First-principles data

Crystal & Space group & System & Theory & Remark & Result \\
\hline
B2 MnPd & Pm$\bar{3}$m, No. 221 & $\mathrm{Na_{Pd}}$ defect, 1 in 16 & PBEsol & - & density of states within about 0.4 eV of the Fermi energy 0.651 states/eV per atom; net μ$_{spin}$ per cell 0.000 Bohr magnetons \\
SrHOI & P6$_{3}$mc, No. 186 & (11$\bar{2}$0) facet, 4.2 Å film & r2SCAN & - & CBM depth below vacuum 1.7 eV \\
A15 trivanadium silicide & Pm$\bar{3}$n, No. 223 & $\mathrm{Mo_{Si}}$ defect, 1 in 8 & r2SCAN & - & density of states within about 0.4 eV of the Fermi energy 1.053 states/eV per atom \\
Mg$_{4}$Ag$_{5}$Zn & - & (110)-oriented film, about 9 Å thick, with Al for the outermost Mg & r2SCAN & - & calculated bandgap energy 0.0 eV \\
ZnSnAsSb & Cc, No. 9 & (010) facet, 12.9 Å film & r2SCAN & - & E$_{vac}$ − E$_{VBM}$ 4.9 eV \\
BeZnS$_{2}$ & I$\bar{4}$2d, No. 122 & $\mathrm{Cu_{Zn}}$ defect, 1 in 8 & r2SCAN & doubtful & net μ$_{spin}$ per cell 0.997 Bohr magnetons \\
SnSi$_{3}$ & P$\bar{4}$m2, No. 115 & neutral $\mathrm{Sn_{Si}}$ defect (site 3 of 5), 24-atom cell, Sn-rich & HSE06 & doubtful: it includes the strain energy of another functional's geometry & defect formation energy 0.5 eV \\
Ga3AlAs2Sb2 & Cm & (010) surface, 10.5 Å film & r2SCAN & - & CBM depth below vacuum 4.1 eV \\
LaRhPdP2 & P4/nmm & (100) surface, 8.4 Å film & r2SCAN+SOC & - & workfunction 4.0 eV \\
Fr$_{2}$PdBr$_{6}$ & Fm$\bar{3}$m, No. 225 & neutral $\mathrm{Vac_{Fr}}$ defect, 36-atom cell, from the pure elements & SCAN+rVV10 & doubtful: it includes the strain energy of another functional's geometry & defect formation energy 5.7 eV \\
FeRhAl$_{2}$ & P4/mmm, No. 123 & - & BEEF-vdW & doubtful: it includes the strain energy of another functional's geometry & E$_{form}$ -0.7 eV/atom \\
Nb$_{12}$Fe$_{2}$PdRu & Fm$\bar{3}$, No. 202 & - & r2SCAN & - & density 8.938 g/cc; average nearest-neighbor distance 2.606 Å; lattice constant a 10.21 Å; mean bond length at the Ru site for 12-fold coordination 2.843 Å; mean bond length at the Pd site for 12-fold coordination 2.881 Å \\
Mg$_{2}$SeTe & P3m1, No. 156 & (11$\bar{2}$0) facet, 13.2 Å film & SevenNet-0 (machine-learned potential) & - & surface formation energy 0.3 J m-2 \\
Ti$_{8}$Ta & I4/mmm, No. 139 & (110) facet, 12.2 Å film & PBEsol & - & density of states within about 0.2 eV of the Fermi energy 1.931 states/eV per atom \\
WAl4 & Cm & In substituting for Al (site 2 of 7), 1 in 24 & r2SCAN+SOC & - & density of states within about 0.4 eV of the Fermi energy 0.302 states/eV per atom \\
La$_{4}$AgAuSi$_{4}$ & Cm, No. 8 & - & WC & - & density of states within about 0.4 eV of the Fermi energy 0.687 states/eV per atom; mixing energy relative to La$_{2}$AgSi$_{2}$ and La$_{2}$AuSi$_{2}$ in the C2/m structure 1.065 meV per atom \\